Relaxed structures from a DFT study of these cases:
- an O vacancy with added F near the interface of amorphous Al2O3 on amorphous SiO2
- an O vacancy near the interface of amorphous Al2O3 on amorphous SiO2

They can include metastable forms and reference structures, such as a clean host or a free molecule. Learned potentials proposed many of the starting structures, and made any amorphous part.

A periodic cell (Al52FO147Si35, charge -1), relaxed in r2SCAN:
235
Lattice="11 0 0 0 11 0 0 0 24.3453" pbc="T T T"
Al 5.366 1.016 0.144
Al 2.377 8.441 0.056
Al 2.483 2.91 0.155
O 2.865 6.348 0.221
Si 7.114 7.423 0.286
O 1.022 1.955 0.368
Si 8.872 5.151 0.429
O 4.186 8.716 0.36
O 4.064 2.159 0.507
Al 5.97 4.828 0.608
O 2.397 10.318 0.583
Al 0.883 0.214 0.769
Al 10.486 2.803 0.858
O 9.397 1.536 1.179
O 7.622 4.354 1.155
O 6.041 6.553 1.199
Al 9.846 7.766 1.259
O 8.083 8.311 1.284
O 9.543 6.038 1.645
Al 3.841 10.026 1.626
O 1.841 8.018 1.695
O 5.148 0.208 1.752
O 2.614 3.681 1.779
Al 2.36 6.337 1.958
O 5.406 4.1 2.084
Al 4.149 2.935 2.196
O 10.884 3.543 2.402
O 0.606 10.845 2.503
Al 8.481 1.28 2.589
O 10.507 8.517 2.644
O 7.48 10.842 2.823
O 1.152 5.535 2.929
O 5.778 8.483 2.944
Al 7.399 9.098 2.878
Al 1.247 9.175 2.926
Al 7.101 4.12 3.027
Al 10.289 5.148 3.013
Al 5.398 6.794 2.951
O 7.055 2.278 3.117
Al 1.484 3.684 3.203
O 3.653 6.443 3.208
O 3.053 9.88 3.178
Al 5.912 0.857 3.326
O 4.396 1.979 3.647
O 8.731 4.396 3.695
Al 0.293 0.856 3.921
O 1.62 1.99 3.887
O 6.333 5.615 3.926
O 9.591 1.384 3.961
O 8.37 8.4 4.135
O 10.15 6.263 4.35
O 2.725 4.064 4.436
Al 10.192 7.992 4.395
O 0.992 8.52 4.56
Al 3.843 10.247 4.708
O 5.523 10.811 4.744
Al 2.997 5.747 4.828
Al 3.124 2.321 4.99
Al 9.411 2.37 5.426
O 10.85 3.359 5.412
Al 9.119 5.182 5.383
O 0.19 10.883 5.438
O 2.954 0.518 5.578
O 3.583 8.755 5.578
O 4.397 5.648 5.82
Al 6.193 5.933 5.779
Al 7.839 8.185 5.847
O 7.959 6.365 5.995
Al 1.916 8.309 6.034
O 8.348 3.621 6.058
O 1.986 6.556 6.176
O 6.053 7.721 6.175
O 9.82 8.353 6.219
O 7.899 9.996 6.211
Al 6.402 10.95 6.359
Al 9.642 10.389 6.477
Al 1.549 0.146 6.567
O 6.524 1.609 6.645
O 9.468 1.216 6.736
O 3.529 2.928 6.668
O 10.291 5.495 6.756
Al 0.017 3.953 7.035
O 6.101 4.561 7.03
Al 4.619 8.411 7.018
Al 7.092 3.119 7.155
Al 4.343 4.51 7.274
O 1.656 9.553 7.329
O 5.5 9.904 7.446
O 1.224 1.488 7.643
O 1.59 4.245 7.681
Al 9.91 6.915 7.71
Al 1.891 5.958 7.971
Al 2.523 2.778 8.219
O 10.06 10.489 8.219
Al 10.491 1.307 8.316
O 10.139 3.107 8.363
O 3.628 5.844 8.361
O 0.503 6.96 8.567
O 8.802 8.088 8.566
O 8.707 5.647 8.736
Al 2.716 9.367 8.882
O 7.362 3.234 8.957
O 4.259 3.556 8.962
Al 5.705 9.577 9.216
Al 8.972 4.014 9.332
Al 8.966 9.658 9.312
Al 7.74 6.944 9.359
O 6.186 7.785 9.503
O 7.331 10.257 9.534
O 5.224 0.471 9.553
Al 5.824 3.599 9.816
O 2.512 10.992 9.754
O 1.916 2.729 9.9
Al 3.761 5.324 10.143
O 1.824 5.46 10.12
O 10.854 1.031 10.163
O 1.989 8.356 10.212
O 5.644 5.236 10.405
Al 0.842 6.973 10.42
O 4.223 9.259 10.443
Al 6.729 0.728 10.501
Al 1.588 1.218 10.736
Al 4.092 0.01 10.807
O 8.35 1.267 10.909
O 9.724 4.121 10.894
O 9.594 9.88 10.899
O 7.789 6.756 11.113
O 10.314 7.284 11.129
Si 9.691 0.434 11.217
O 5.959 2.475 11.174
Al 1.53 3.941 11.204
O 4.074 6.853 11.158
Al 5.898 6.938 11.175
Si 3.119 8.145 11.441
O 3.335 4.123 11.64
O 5.761 10.969 11.876
O 3.064 0.844 12.002
Si 9.075 7.1 12.106
O 0.978 2.34 12.16
O 1.873 7.215 12.269
O 7.599 4.06 12.389
Si 9.195 4.317 12.407
O 0.851 4.879 12.54
O 10.194 0.654 12.739
Si 6.435 3.03 12.659
O 6.016 7.837 12.701
F 3.309 9.14 12.679
O 9.314 5.797 13.03
O 8.59 8.269 13.114
Si 3.684 4.039 13.239
Si 10.826 2.04 13.299
Si 6.068 0.273 13.438
O 9.774 3.227 13.42
O 5.286 3.92 13.382
Si 1.61 6.014 13.363
O 6.832 1.715 13.526
Si 3.229 1.071 13.627
Si 7.084 8.454 13.724
O 3.104 2.667 13.911
O 3.022 5.354 13.932
O 6.902 10.056 14.046
O 4.637 0.492 14.153
O 2.125 0.21 14.419
O 0.719 6.555 14.597
O 0.202 1.8 14.851
O 6.995 7.758 15.188
Si 1.091 0.673 15.572
Si 0.057 6.576 16.059
O 0.261 10.431 16.143
O 9.893 5.47 16.34
O 10.4 8.029 16.367
O 1.883 1.338 16.794
Si 6.902 7.86 16.785
O 1.232 6.308 17.132
O 7.144 9.436 17.237
Si 10.73 9.358 17.222
O 5.461 7.31 17.273
O 7.866 6.736 17.441
O 8.228 1.196 17.546
O 1.729 3.78 17.642
Si 8.928 5.548 17.653
O 8.296 4.032 17.876
O 3.268 8.361 17.934
O 9.485 9.965 18.035
Si 8.013 10.6 18.019
Si 1.902 2.255 18.098
Si 1.898 5.292 18.176
O 3.462 5.716 18.233
Si 4.264 7.133 18.303
O 0.764 8.985 18.394
Si 8.081 2.54 18.52
O 3.333 2.047 18.83
O 9.801 6.118 18.907
Si 2.241 9.022 18.984
O 6.584 2.313 19.149
O 0.784 1.749 19.185
O 2.637 10.546 19.243
O 7.315 10.786 19.483
O 1.154 5.338 19.628
O 9.102 2.436 19.798
Si 3.362 0.821 19.891
O 4.728 7.255 19.869
Si 6.377 0.98 20.078
O 4.872 0.432 20.154
Si 10.701 5.791 20.219
O 2.354 8.147 20.344
Si 0.836 1.429 20.794
O 9.758 4.723 20.975
Si 3.667 7.531 21.076
O 2.427 1.264 21.166
Si 9.609 3.159 21.174
O 0.017 0.136 21.283
O 10.985 6.855 21.374
O 6.665 1.356 21.591
O 0.103 2.644 21.558
O 3.351 6.212 21.939
O 4.316 8.642 22.054
O 9.937 9.008 22.098
O 8.571 2.877 22.375
Si 10.132 10.543 22.528
Si 0.006 7.892 22.609
O 8.708 0.277 22.701
Si 7.726 1.552 22.778
O 1.523 8.36 22.922
O 2.478 4.075 23.261
Si 3.412 5.377 23.325
Si 5.059 9.162 23.361
O 5.146 10.735 23.373
O 6.47 8.377 23.534
O 4.947 4.925 23.609
O 7.985 6.24 23.901
O 10.847 10.528 23.957
O 6.87 1.774 24.125
O 10.465 7.409 24.055
O 9.97 4.165 24.22

A periodic cell (Al52FO147Si35, charge +1), relaxed in HSE06:
235
Lattice="11 0 0 0 11 0 0 0 24.3453" pbc="T T T"
Al 5.489 1.011 0.106
Al 2.587 2.852 0.126
Si 7.162 7.411 0.228
O 4.035 8.887 0.248
O 1.056 2.018 0.316
Si 8.918 5.174 0.379
O 3.155 6.077 0.355
O 4.159 2.1 0.478
Al 6.038 4.769 0.572
O 2.28 10.567 0.681
Al 0.621 0.392 0.92
Al 10.652 2.935 0.888
O 7.707 4.338 1.132
Al 9.958 7.742 1.125
O 8.214 8.314 1.142
O 6.152 6.495 1.167
O 9.794 1.492 1.349
O 9.559 6.05 1.637
O 1.933 8.118 1.574
Al 3.817 10.174 1.555
O 5.233 0.217 1.739
O 2.687 3.498 1.822
Al 2.606 6.512 1.916
O 5.497 3.973 2.03
Al 4.241 2.809 2.179
O 0.08 3.764 2.406
O 10.635 8.474 2.515
Al 8.636 1.26 2.621
Al 7.594 9.098 2.719
O 0.621 10.925 2.67
O 5.994 8.516 2.756
Al 1.309 9.251 2.841
O 7.627 10.833 2.788
Al 5.597 6.855 2.888
Al 7.139 4.041 2.953
Al 10.162 5.124 3.012
O 7.167 2.215 3.112
O 3.091 9.97 3.137
Al 1.689 3.826 3.242
O 1.615 5.694 3.169
O 3.877 6.669 3.186
Al 6.024 0.78 3.297
O 4.448 1.892 3.682
O 8.738 4.334 3.713
O 6.389 5.521 3.829
O 8.575 8.413 3.997
Al 0.372 0.927 4.092
O 9.649 1.383 4.071
O 1.601 2.184 4.125
O 10.245 6.204 4.349
Al 10.315 7.947 4.259
O 3.047 4.145 4.459
O 0.993 8.624 4.489
Al 2.969 5.906 4.602
Al 3.83 10.396 4.658
O 5.564 10.731 4.718
Al 3.212 2.41 5.055
Al 9.24 5.058 5.441
O 6.286 7.718 5.437
Al 9.286 2.36 5.497
O 10.603 3.506 5.541
O 3.49 8.854 5.484
Al 6.336 5.852 5.586
O 0.297 10.89 5.601
O 3.013 0.598 5.67
Al 8.016 8.15 5.652
O 4.407 6.202 5.87
O 8.056 6.319 6.024
Al 1.845 8.427 5.979
O 8.158 3.57 6.072
O 1.935 6.679 6.071
Al 4.805 8.009 6.207
O 9.882 8.326 6.186
O 7.932 9.915 6.204
Al 6.372 10.761 6.354
Al 9.668 10.39 6.487
Al 1.644 0.23 6.712
O 6.421 1.421 6.73
O 3.453 3.071 6.74
O 9.436 1.194 6.773
O 5.887 4.509 6.758
O 10.325 5.542 6.84
Al 6.854 3.038 7.117
Al 10.885 3.948 7.206
O 5.425 9.378 7.235
Al 4.209 4.716 7.27
O 1.903 9.56 7.461
O 1.157 1.592 7.694
O 1.48 4.342 7.736
Al 9.799 6.976 7.655
Al 1.731 6.067 7.759
O 10.016 10.455 8.238
Al 2.436 2.926 8.296
O 3.45 6.131 8.284
Al 10.406 1.309 8.37
O 9.984 3.092 8.479
O 0.453 7.109 8.49
O 8.675 8.106 8.561
O 8.685 5.608 8.767
O 7.077 3.299 8.889
O 3.996 3.864 8.981
Al 5.735 9.23 8.974
Al 2.487 9.607 9.177
Al 8.734 9.745 9.222
O 7.035 10.379 9.259
Al 8.71 3.943 9.417
Al 7.761 6.881 9.431
O 6.154 7.618 9.517
O 5.07 1.468 9.606
O 2.374 0.233 9.732
O 4.207 9.678 9.67
Al 5.523 3.402 9.896
O 1.789 2.857 9.965
Al 3.656 5.424 10.085
O 10.832 0.969 10.172
O 1.762 5.576 10.239
Al 6.646 0.959 10.339
Al 0.691 7.002 10.257
O 8.345 1.331 10.445
O 1.916 8.392 10.398
O 5.475 5.174 10.452
Al 4.087 0.314 10.571
Al 1.481 1.354 10.823
O 9.267 9.938 10.844
Si 9.548 0.485 11.109
O 9.26 4.067 11.051
O 3.996 6.98 11.081
O 10.274 7.349 11.12
O 7.758 6.692 11.159
Al 5.852 6.78 11.242
Al 1.518 4.024 11.315
O 6.199 2.679 11.356
O 5.695 0.061 11.633
Si 2.903 7.971 11.697
O 3.277 4.14 11.761
O 2.998 0.909 11.919
Si 9.048 7.117 12.129
O 0.847 2.36 12.211
F 3.513 9.289 12.282
O 9.874 0.792 12.644
Si 9.044 4.361 12.62
O 0.8 4.964 12.583
O 1.943 7.307 12.757
O 5.945 7.648 12.755
Si 6.414 3.063 12.915
O 7.503 4.196 13.049
O 9.36 5.867 13.068
O 8.508 8.284 13.085
Si 5.975 0.236 13.267
Si 10.679 2.028 13.331
Si 3.571 3.953 13.371
O 6.797 1.61 13.542
Si 3.121 1.014 13.567
O 9.805 3.323 13.563
O 5.142 3.781 13.593
Si 1.532 5.944 13.593
Si 7.004 8.378 13.724
O 6.732 9.975 13.842
O 2.933 2.572 13.949
O 4.55 0.428 13.976
O 2.905 5.223 14.127
O 2.042 0.099 14.328
O 0.584 6.468 14.748
O 0.055 1.576 14.819
O 6.982 7.78 15.216
Si 1.035 0.524 15.536
O 0.288 10.251 16.133
Si 10.955 6.479 16.216
O 9.781 5.384 16.411
O 10.322 7.931 16.531
O 1.824 1.247 16.722
Si 6.851 7.836 16.821
O 1.164 6.169 17.219
O 5.395 7.27 17.232
Si 10.705 9.294 17.295
O 7.109 9.402 17.281
O 7.792 6.709 17.496
O 8.142 1.171 17.572
O 1.7 3.638 17.692
Si 8.812 5.488 17.713
O 8.149 3.997 17.909
O 3.177 8.209 17.917
O 9.468 9.988 18.037
Si 7.978 10.574 18.047
Si 1.883 2.095 18.077
Si 1.884 5.148 18.218
O 3.444 5.589 18.227
Si 4.221 7.022 18.281
O 0.73 8.968 18.487
Si 8.017 2.506 18.552
O 3.334 1.885 18.764
O 9.733 6.011 18.949
Si 2.233 8.913 19.01
O 0.798 1.528 19.173
O 6.564 2.269 19.254
O 2.732 10.402 19.268
O 7.321 10.739 19.528
O 1.132 5.215 19.66
O 9.112 2.443 19.771
O 4.729 7.158 19.832
Si 3.39 0.719 19.886
Si 6.393 0.92 20.151
Si 10.693 5.721 20.217
O 4.891 0.4 20.25
O 2.373 8.031 20.36
Si 0.869 1.314 20.799
O 2.457 1.183 21.15
O 9.799 4.689 21.068
Si 3.721 7.476 21.068
Si 9.652 3.115 21.152
O 0.004 6.869 21.28
O 0.105 0.049 21.447
O 0.139 2.571 21.483
O 6.748 1.254 21.663
O 3.455 6.217 22.024
O 4.369 8.668 21.959
O 9.906 8.937 22.209
O 8.652 2.816 22.383
Si 0.036 7.82 22.557
Si 10.186 10.452 22.647
O 8.81 0.245 22.848
Si 7.822 1.507 22.809
O 1.512 8.415 22.868
O 2.627 3.995 23.225
Si 3.579 5.283 23.339
Si 5.038 9.186 23.298
O 5.211 10.75 23.345
O 5.13 4.806 23.504
O 6.406 8.355 23.562
O 8.04 6.239 23.841
O 10.592 7.202 23.989
O 10.862 10.351 24.122
O 7.028 1.73 24.199
O 10.02 4.176 24.221
Al 2.207 8.896 24.328

A periodic cell (Al52FO147Si35, charge +1), relaxed in HSE06:
235
Lattice="11 0 0 0 11 0 0 0 24.3453" pbc="T T T"
Al 2.383 8.402 0.037
Al 5.364 1.004 0.119
Al 2.513 2.909 0.138
O 2.885 6.341 0.195
Si 7.128 7.417 0.248
O 1.057 1.958 0.372
Si 8.903 5.155 0.413
O 4.183 8.715 0.354
O 4.088 2.163 0.509
Al 6.01 4.822 0.586
O 2.357 10.287 0.601
Al 0.859 0.222 0.752
Al 10.528 2.811 0.848
O 9.477 1.526 1.201
O 7.658 4.355 1.151
O 6.074 6.546 1.183
Al 9.853 7.761 1.211
O 8.095 8.306 1.246
O 9.561 6.038 1.643
Al 3.822 10.03 1.589
O 5.139 0.195 1.731
O 1.872 7.989 1.692
O 2.654 3.704 1.766
Al 2.401 6.313 1.925
O 5.451 4.11 2.082
Al 4.186 2.949 2.174
O 10.936 3.552 2.401
O 0.62 10.868 2.507
Al 8.516 1.262 2.568
O 10.524 8.529 2.58
Al 7.422 9.094 2.82
Al 1.262 9.197 2.849
O 7.497 10.837 2.779
Al 5.456 6.771 2.915
Al 7.145 4.106 2.992
Al 10.336 5.151 2.985
O 1.217 5.538 2.966
O 5.826 8.452 2.979
O 7.097 2.269 3.1
Al 5.936 0.862 3.245
Al 1.536 3.686 3.187
O 3.71 6.432 3.171
O 3.075 9.879 3.17
O 4.423 1.991 3.629
O 8.774 4.378 3.696
Al 0.324 0.883 3.912
O 1.663 2.001 3.897
O 6.384 5.608 3.937
O 9.601 1.351 3.976
O 8.404 8.403 4.084
O 10.17 6.273 4.317
Al 10.203 8.002 4.306
O 2.781 4.064 4.435
O 0.974 8.573 4.497
Al 3.05 5.752 4.742
Al 3.872 10.301 4.666
O 5.556 10.847 4.68
Al 3.164 2.34 4.98
Al 9.136 5.196 5.332
Al 9.416 2.377 5.404
O 10.889 3.299 5.423
O 0.252 10.906 5.455
O 3.004 0.541 5.601
O 3.567 8.822 5.613
O 4.41 5.713 5.818
Al 6.23 5.939 5.755
Al 7.895 8.221 5.783
Al 1.881 8.345 5.934
O 8.021 6.398 6.025
O 8.393 3.654 6.075
O 2.006 6.603 6.077
O 7.981 10.039 6.114
Al 6.512 0.037 6.215
O 6.115 7.725 6.162
O 9.85 8.347 6.175
Al 9.701 10.434 6.426
Al 1.599 0.164 6.571
O 6.567 1.664 6.64
O 9.497 1.236 6.737
O 3.519 2.968 6.699
O 10.323 5.483 6.711
Al 4.738 8.524 6.873
Al 10.971 3.921 7.023
O 6.101 4.594 7.025
Al 7.122 3.172 7.154
Al 4.338 4.551 7.251
O 1.699 9.52 7.34
O 5.612 9.989 7.252
Al 9.818 6.925 7.561
O 1.283 1.439 7.727
O 1.531 4.239 7.705
Al 1.837 5.952 7.757
Al 2.505 2.815 8.247
O 10.128 10.482 8.174
Al 10.508 1.308 8.315
O 3.519 5.875 8.319
O 10.136 3.099 8.379
O 0.485 6.972 8.429
O 8.784 8.119 8.508
O 4.006 8.748 8.53
O 8.746 5.697 8.742
O 7.371 3.307 8.964
O 4.25 3.642 8.991
Al 2.434 9.383 8.977
Al 5.737 9.59 8.974
Al 8.949 9.708 9.212
Al 8.995 4.051 9.334
O 7.329 10.372 9.343
Al 7.776 6.996 9.39
O 6.241 7.901 9.603
O 5.066 0.106 9.682
Al 5.842 3.65 9.829
O 1.953 2.71 9.959
O 2.455 10.816 10.02
Al 3.718 5.304 10.091
O 10.823 1.017 10.174
O 1.772 5.469 10.227
Al 0.649 6.846 10.191
O 1.88 8.225 10.326
O 5.605 5.285 10.405
Al 6.67 0.623 10.517
Al 1.538 1.237 10.827
O 9.541 9.843 10.821
O 9.793 4.15 10.882
O 8.279 1.176 10.971
O 5.897 2.379 11.088
O 7.793 6.722 11.123
O 4.027 6.91 11.076
Al 4.024 10.94 11.052
Si 9.654 0.383 11.212
Al 5.903 6.946 11.194
O 10.336 7.23 11.188
Al 1.532 3.954 11.303
Si 2.863 7.856 11.588
O 3.335 4.155 11.698
F 3.606 9.279 11.907
O 5.7 10.89 11.932
O 3.038 0.902 12.117
Si 9.063 7.042 12.143
O 0.939 2.361 12.198
O 7.587 3.947 12.187
Si 9.166 4.258 12.37
Si 6.427 2.944 12.581
O 0.923 4.939 12.64
O 10.223 0.585 12.708
O 5.993 7.799 12.732
O 2.039 7.368 12.83
O 9.251 5.715 13.036
O 8.572 8.211 13.133
Si 10.78 1.986 13.317
O 5.324 3.859 13.326
Si 3.721 4.019 13.291
O 9.703 3.152 13.38
Si 6.058 0.223 13.497
O 6.82 1.658 13.476
Si 1.649 5.95 13.621
Si 3.222 1.085 13.751
Si 7.075 8.395 13.773
O 3.134 2.674 14
O 3.091 5.294 14.068
O 6.901 10.005 14.059
O 4.632 0.452 14.209
O 2.112 0.196 14.484
O 0.685 6.418 14.789
O 0.149 1.742 14.853
O 6.985 7.717 15.227
Si 1.037 0.639 15.623
Si 10.979 6.531 16.226
O 0.213 10.39 16.161
O 9.805 5.437 16.434
O 10.344 8.004 16.433
O 1.826 1.337 16.812
Si 6.849 7.834 16.833
O 5.386 7.287 17.239
O 1.143 6.296 17.3
Si 10.676 9.343 17.272
O 7.091 9.411 17.263
O 7.79 6.716 17.518
O 8.147 1.177 17.583
O 1.719 3.76 17.671
Si 8.829 5.51 17.739
O 8.185 4.005 17.922
O 3.21 8.335 17.925
Si 1.873 2.237 18.131
O 9.427 9.965 18.055
Si 7.949 10.581 18.057
Si 1.86 5.248 18.273
O 3.413 5.7 18.294
Si 4.215 7.119 18.304
O 0.72 8.995 18.433
Si 8.003 2.514 18.567
O 3.303 2.009 18.847
O 9.73 6.058 18.975
Si 2.208 9.001 18.996
O 0.75 1.724 19.199
O 6.52 2.28 19.206
O 2.618 10.517 19.255
O 7.256 10.755 19.519
O 1.093 5.23 19.705
O 9.05 2.433 19.823
O 4.727 7.272 19.848
Si 3.324 0.791 19.917
Si 6.326 0.946 20.128
O 4.824 0.407 20.219
Si 10.65 5.736 20.271
O 2.345 8.113 20.344
Si 0.798 1.405 20.804
O 9.703 4.702 21.061
Si 3.672 7.519 21.061
O 2.382 1.236 21.181
Si 9.572 3.131 21.203
O 10.974 0.117 21.291
O 10.973 6.835 21.372
O 6.637 1.323 21.637
O 0.069 2.622 21.564
O 3.385 6.193 21.92
O 4.303 8.625 22.053
O 9.923 8.976 22.115
O 8.564 2.825 22.421
Si 10.108 10.512 22.534
Si 0.004 7.867 22.598
O 8.677 0.221 22.726
Si 7.717 1.504 22.802
O 1.513 8.344 22.921
O 2.504 4.068 23.25
Si 3.439 5.364 23.301
Si 5.051 9.152 23.346
O 5.113 10.722 23.371
O 6.463 8.371 23.519
O 4.967 4.912 23.61
O 7.995 6.225 23.886
O 10.474 7.35 24.036
O 10.829 10.512 23.961
O 6.89 1.727 24.168
O 10.001 4.166 24.226

A periodic cell (Al52FO147Si35, net moment 1 μB), relaxed in HSE06:
235
Lattice="11 0 0 0 11 0 0 0 24.3453" pbc="T T T"
Al 2.381 8.424 0.05
Al 5.365 1.01 0.123
Al 2.503 2.909 0.148
O 2.887 6.343 0.216
Si 7.126 7.418 0.275
O 1.045 1.958 0.372
Si 8.892 5.153 0.432
O 4.183 8.723 0.359
O 4.08 2.16 0.507
Al 5.998 4.826 0.602
O 2.369 10.303 0.596
Al 0.863 0.223 0.768
Al 10.517 2.808 0.863
O 9.462 1.522 1.205
O 7.646 4.356 1.162
O 6.063 6.548 1.198
Al 9.853 7.758 1.244
O 8.097 8.305 1.268
Al 3.826 10.036 1.601
O 5.146 0.2 1.729
O 9.556 6.034 1.656
O 1.873 8.007 1.699
O 2.64 3.686 1.774
Al 2.393 6.329 1.948
O 5.437 4.101 2.083
Al 4.174 2.942 2.182
O 10.921 3.542 2.413
O 0.624 10.864 2.516
Al 8.517 1.264 2.587
O 10.533 8.519 2.611
O 7.503 10.834 2.793
O 1.192 5.535 2.939
Al 5.437 6.777 2.939
Al 7.425 9.09 2.855
Al 1.265 9.191 2.885
Al 7.133 4.11 3.013
Al 10.32 5.14 3.007
O 5.822 8.456 2.974
O 7.092 2.269 3.1
Al 1.525 3.694 3.199
O 3.689 6.444 3.202
O 3.073 9.887 3.174
Al 5.933 0.863 3.256
O 4.414 1.985 3.631
O 8.758 4.386 3.707
Al 0.327 0.876 3.93
O 1.649 2.012 3.917
O 6.356 5.596 3.937
O 9.61 1.363 3.983
O 8.414 8.374 4.093
O 10.193 6.252 4.348
Al 10.219 7.98 4.347
O 2.775 4.079 4.433
O 1 8.539 4.52
Al 3.87 10.296 4.679
O 5.555 10.835 4.672
Al 3.041 5.759 4.801
Al 3.158 2.345 4.991
Al 9.413 2.381 5.422
O 10.855 3.364 5.418
Al 9.161 5.181 5.376
O 0.265 10.884 5.45
O 3.002 0.538 5.599
O 3.576 8.809 5.604
O 4.411 5.728 5.849
Al 6.234 5.933 5.765
Al 7.921 8.194 5.807
O 8.009 6.369 6.003
Al 1.895 8.327 5.979
O 8.39 3.652 6.092
O 6.131 7.726 6.136
O 8.001 10.03 6.087
Al 6.537 0.028 6.199
O 2.003 6.59 6.152
O 9.861 8.341 6.193
Al 9.713 10.41 6.431
Al 1.607 0.147 6.585
O 6.599 1.666 6.567
O 9.522 1.223 6.728
O 3.524 2.97 6.679
O 10.322 5.494 6.773
Al 4.768 8.533 6.856
Al 10.986 3.926 7.047
O 6.091 4.587 7.026
Al 7.105 3.166 7.154
O 5.649 9.992 7.24
Al 4.329 4.559 7.285
O 1.708 9.515 7.352
O 1.272 1.454 7.693
O 1.552 4.229 7.707
Al 9.864 6.907 7.691
Al 1.828 5.947 7.881
Al 2.533 2.802 8.247
O 10.12 10.468 8.176
Al 10.514 1.297 8.315
O 10.127 3.09 8.379
O 3.529 5.872 8.375
O 0.498 6.978 8.545
O 8.759 8.103 8.517
O 4.03 8.763 8.466
O 8.714 5.684 8.774
O 7.344 3.289 8.959
O 4.241 3.593 8.96
Al 2.479 9.373 9.002
Al 5.719 9.626 8.985
Al 8.943 9.69 9.219
Al 8.974 4.031 9.341
O 7.337 10.37 9.341
Al 7.743 6.989 9.423
O 5.141 0.288 9.57
O 6.224 7.913 9.606
Al 5.806 3.674 9.818
O 1.937 2.677 9.939
O 2.498 10.896 9.903
O 10.839 0.982 10.158
O 1.745 5.417 10.209
Al 3.678 5.357 10.172
O 1.945 8.284 10.341
Al 6.712 0.703 10.45
O 5.567 5.306 10.388
Al 0.752 6.907 10.376
Al 1.556 1.185 10.79
O 9.512 9.848 10.831
Al 4.099 0.009 10.926
O 8.321 1.242 10.898
O 9.769 4.098 10.886
O 5.912 2.459 11.11
O 10.248 7.231 11.114
F 4.181 9.269 11.052
Si 9.65 0.39 11.192
O 7.733 6.713 11.156
O 3.976 6.866 11.221
Al 5.829 6.992 11.206
Al 1.504 3.887 11.258
O 3.303 4.111 11.676
Si 2.898 7.999 11.743
O 5.782 0.002 11.873
O 3.056 0.805 12.086
Si 9.034 7.037 12.129
O 0.949 2.259 12.179
O 7.592 4.012 12.263
Si 9.19 4.253 12.386
O 1.705 7.096 12.456
Si 6.418 3.014 12.602
O 10.166 0.568 12.71
O 0.816 4.717 12.658
O 5.985 7.849 12.747
O 9.296 5.723 13.028
O 8.578 8.204 13.142
Si 10.777 1.952 13.298
O 5.292 3.92 13.335
Si 3.684 4.009 13.266
Si 6.1 0.271 13.445
O 9.701 3.12 13.386
O 6.816 1.73 13.505
Si 1.522 5.849 13.514
Si 3.25 1.037 13.706
Si 7.082 8.441 13.756
O 3.148 2.63 13.954
O 2.993 5.28 14.006
O 6.954 10.059 14.017
O 4.665 0.426 14.167
O 2.154 0.171 14.492
O 0.64 6.399 14.724
O 0.164 1.707 14.835
O 6.979 7.779 15.226
Si 1.07 0.627 15.606
Si 10.978 6.527 16.176
O 0.261 10.376 16.169
O 9.802 5.442 16.433
O 10.357 8.002 16.419
O 1.831 1.345 16.806
Si 6.848 7.867 16.824
O 1.157 6.291 17.238
O 5.391 7.313 17.251
Si 10.692 9.337 17.262
O 7.088 9.438 17.275
O 7.791 6.743 17.505
O 8.159 1.198 17.58
O 1.718 3.767 17.678
Si 8.829 5.538 17.733
O 8.184 4.033 17.932
O 3.209 8.348 17.94
O 9.44 9.976 18.031
Si 7.964 10.6 18.049
Si 1.876 2.24 18.123
Si 1.859 5.266 18.244
O 3.414 5.713 18.279
Si 4.216 7.131 18.307
O 0.713 8.98 18.447
Si 8.01 2.534 18.562
O 3.308 2.013 18.84
O 9.722 6.094 18.974
Si 2.201 9.006 19.009
O 0.758 1.73 19.2
O 6.526 2.294 19.202
O 2.607 10.525 19.267
O 7.281 10.775 19.518
O 1.092 5.281 19.678
O 9.059 2.446 19.816
Si 3.33 0.799 19.912
O 4.72 7.267 19.857
Si 6.336 0.957 20.119
O 4.833 0.411 20.199
Si 10.65 5.765 20.263
O 2.346 8.125 20.36
Si 0.809 1.417 20.806
O 9.714 4.714 21.043
Si 3.671 7.522 21.074
O 2.396 1.254 21.18
Si 9.579 3.145 21.195
O 10.991 0.129 21.3
O 10.968 6.844 21.387
O 6.638 1.331 21.629
O 0.075 2.635 21.56
O 3.378 6.199 21.936
O 4.315 8.626 22.059
O 9.929 8.992 22.118
O 8.561 2.843 22.405
Si 10.117 10.526 22.541
Si 0.001 7.879 22.615
O 8.688 0.244 22.721
Si 7.717 1.521 22.795
O 1.513 8.348 22.932
O 2.5 4.073 23.262
Si 3.435 5.37 23.32
Si 5.058 9.155 23.357
O 5.129 10.725 23.37
O 6.468 8.372 23.538
O 4.965 4.918 23.616
O 7.992 6.229 23.904
O 10.835 10.521 23.966
O 10.467 7.376 24.054
O 6.884 1.743 24.155
O 9.986 4.162 24.236
